Simulation summary

1. ordered AlSb₀.₂₅As₀.₇₅ (P4̄3m, no. 215): HSE06 (remark: doubtful: it includes the strain energy of another functional's geometry) E_mix (ref. AlAs and AlSb, both F4̄3m) 32.27 meV/atom